Calculated properties

formula; system; functional; remark; Cu 2p3/2 binding energy (referenced to the Fermi level, calibrated to one measured line) [eV]; EB(Cu 2p3/2) − EB(substrate Cu 2p3/2) [eV]
bare Cu(100); "surface Cu atom (bonded to 8 Cu, and to Cl of the adsorbate; level with the adsorbate-free surface's top heavy atom; one of 8 alike) beside reacted Cl2 (split into 2 × Cl (on Cu)), coverage 0.99 per nm²"; RPBE ΔSCF on r²SCAN+rVV10 geometries; other products may be lower; 932.53; -0.28